Computed values

crystal & space group & case & theory & remark & result \\
\hline
TiVW & P3m1 & - & DFT (PBEsol) & - & resistivity times mean free path, ρλ (mean over directions) 7.288 10⁻¹⁶ Ω m²; resistivity times mean free path, ρλ (in the basal plane) 7.932 10⁻¹⁶ Ω m²; resistivity times mean free path, ρλ (along c) 6.271 10⁻¹⁶ Ω m²; Poisson's ratio (Hill average) 0.354; longitudinal speed of sound in a polycrystal 5.235 km/s; transverse speed of sound in a polycrystal 2.487 km/s \\
Ba$_{2}$PdLi & R3m & - & HSE06 hybrid DFT & - & calculated band gap 0.00 eV \\
PtSeTe & P-3m1 & ε_[1-100] = -1.5%, uniaxial & r²SCAN+D3(BJ) & - & lattice constant a 3.864 Å; lattice constant c 10.32 Å; density 9.905 g/cm³; mean distance to the nearest neighbour 2.600 Å; shortest distance from Te to its first shell of neighbours 2.656 Å; longest distance from Te to its first shell of neighbours 2.665 Å \\
WS$_{2}$O & P6/mmm & - & PET-MAD-S 1.6 (machine-learned potential) & - & shear modulus (Hill average) 66.51 GPa; Young's modulus (Hill average) 165.3 GPa; elastic constant C11 199.8 GPa; elastic constant C12 56.09 GPa; elastic constant C13 18.04 GPa; elastic constant C33 410.0 GPa \\
Ta$_{2}$Nb$_{3}$VAsP$_{5}$ & Cm & - & HSE06 hybrid DFT & doubtful: it includes the strain energy of another functional's geometry & energy of mixing from Ta2Nb4AsP5 and Ta2V4AsP5 in the Cm structure 17.59 meV/atom \\
PbZn4S2Se3 & R3m & - & SG4 & - & hole mass (harmonic mean over directions) 0.383 m_e \\
Si2Al & P4/mmm & on the lattice of Ga2Al & AM05 & - & density of states within about 0.2 eV of the Fermi level 0.492 states/eV per atom \\
Mg$_{2}$RuIn & Imm2 & - & r2SCAN meta-GGA & - & density of states within about 0.2 eV of the Fermi level 0.240 states/eV per atom; mean Fermi velocity 5.440 10⁵ m/s; Drude plasma energy (mean over directions) 3.402 eV; resistivity times mean free path, ρλ (mean over directions) 25.60 10⁻¹⁶ Ω m² \\
CuAgIn$_{2}$Se$_{2}$Te$_{2}$ & P1 & - & DFT (PBEsol) & - & volume 28.3 Å³ per atom \\
CaAl2Si2-type BaCd2As2 & P-3m1 & - & r2SCAN meta-GGA & without LO-TO splitting & top optical phonon 163 cm⁻¹ \\
Pb$_{2}$SnS$_{2}$Te & P-3m1 & [0001] axis strained by +2.4%, remaining dimensions unchanged & HSE06 hybrid DFT & - & calculated smallest direct gap 0.659 eV; energy relative to the unstrained cell 3.657 meV/atom; uniaxial stress, positive in tension 1.775 GPa \\
NbMo$_{2}$Pt & P4$_{2}$/mmc & - & HSE06 hybrid DFT & - & calculated band gap 0.00 eV \\
Zr$_{2}$Pd$_{4}$HgAu & Cmmm & - & HSE06 hybrid DFT & - & bulk modulus 167 GPa \\
IrSn & Cmcm & - & BEEF-vdW & - & density of states within about 0.4 eV of the Fermi level 0.450 states/eV per atom \\
Ag5Sn & P2/m & - & HSE06 hybrid DFT & - & volume 18.6 Å³ per atom \\
magnetite (Fe$_{3}$O$_{4}$) & Fd-3m & - & r2SCAN meta-GGA & - & lowest optical phonon at the zone centre (negative if imaginary) 135.1 cm⁻¹ \\
Ba4TeSe3 & R-3m & - & DFT-LDA & - & volume 35.6 Å³ per atom \\
MgAl & Pm-3m & - & rSCAN & - & density of states within about 0.2 eV of the Fermi level 0.337 states/eV per atom; mean Fermi velocity 13.49 10⁵ m/s \\
NaBi$_{2}$TaO$_{6}$ & R3 & under biaxial strain of +3% in the (10-10) plane & HSEsol & - & calculated smallest direct gap 4.213 eV \\
Sc2CoAg & P4/mmm & - & HSE06 hybrid DFT & - & volume 18.4 Å³ per atom \\
Al$_{2}$GaInSb$_{4}$ & P$\bar{4}$m2 & - & r²SCAN+D4 & - & energy of formation -0.21 eV per atom \\
Sn$_{2}$TiO$_{4}$ & P-3m1 & - & MACE-MPA-0 (machine-learned potential) & - & lowest optical phonon at the zone centre (negative if imaginary) -182.4 cm⁻¹ \\
TaCo3S4 & P-43m & - & MACE-MPA-0 (machine-learned potential) & not the ground state; without LO-TO splitting & top optical phonon 372 cm⁻¹ \\
InGa$_{4}$Al$_{3}$Sb$_{8}$ & R3m & - & DFT (PBEsol) & - & bulk modulus 51 GPa \\